Formula  Case  Functional  Remark  Shift of the top interface's electron barrier from the stoichiometric interface's [eV]
short-circuited W(110)/Hf0.5Zr0.5O2(001)/W(110) capacitor with a polar Pca2_1 film  8 cation planes thick, ordered alloy, bcc W strained to fit the film, single domain, polarization counted from cubic fluorite, with Si in place of all the outermost cations at its top interface, polarized toward the top interface  r²SCAN+rVV10  not checked against measurements  -0.68